Calculated properties

We ran r²SCAN+rVV10 on a surface O atom (bonded to 2 Ga and Zn, and to In of the adsorbate; 0.5 Å below the adsorbate-free surface's top heavy atom) beside the adsorbed product of the step O-H* + In(acac)3 → O-In(acac)2* + Hacac on non-crystalline InGaZnO4 carrying 6.9 OH per nm² of surface (coverage 0.86 per nm²) (remark: one small patch, and a learned potential made the glass; the surface is metastable, as it has a lower form; the product may have lower forms) and found that its smallest bonded O–Ga distance is 1.92 Å, its longest O-Ga bond distance is 2.13 Å, its bond length d(O-Zn) is 1.93 Å and its O(surface)-In(adsorbate) bond distance is 2.21 Å. When a surface O atom (bonded to 2 Ga, and to C of the adsorbate; 0.1 Å above the adsorbate-free surface's top heavy atom) beside reacted hexafluoroacetylacetone (enol) (split into C5HF6O2 (on Ga and O) and H (on O)) on bare β-Ga2O3 (010) surface (coverage 0.73 per nm²) is calculated with r²SCAN+rVV10 (remark: the surface is metastable, as it has a lower form; other products may be lower), the smallest bonded O–Ga distance is 1.92 Å, the longest O-Ga bond distance is 2.02 Å and the O(surface)-C(adsorbate) bond distance is 1.49 Å.